{"formula": "orthorhombic Au2 F3 I3 K2", "sg": "Fmm2", "xc": "WC", "calculated band gap [eV]": 0.35}
{"formula": "rhombohedral Al1 Ga1 O6 Sc2", "sg": "R3", "case": "+3.6% biaxial strain parallel to (0001)", "xc": "GW (G0W0@PBE)", "calculated band gap [eV]": 5.35}
{"formula": "rhombohedral La1 N3 O6", "sg": "R3m", "case": "-2.4% biaxial strain parallel to (0001)", "xc": "GGA-PBEsol", "calculated band gap [eV]": 2.22}
{"formula": "orthorhombic Al2 As1 Ga4 P5", "sg": "Pmm2", "xc": "r²SCAN", "calculated band gap [eV]": 1.77}
{"formula": "trigonal Ga1 In1 S1 Se1", "sg": "P3̄m1", "case": "+2.4% biaxial strain parallel to (0001)", "xc": "HSE06@PBE", "calculated band gap [eV]": 0.88}
{"formula": "tetragonal O6 Sn1 Sr2 Zr1", "sg": "I4/m", "case": "-1% biaxial strain parallel to (110)", "xc": "HSE", "calculated band gap [eV]": 6.09}
{"formula": "As2O3", "sg": "Pccn", "xc": "PBE+D3(BJ)", "calculated band gap [eV]": 2.97, "expt.": "As2O3 (phase not stated): band gap 4.0 eV"}
{"formula": "rhombohedral Ag2 Au1 Ir1 Lu4", "sg": "R3̄m", "xc": "revPBE", "calculated band gap [eV]": 0.00}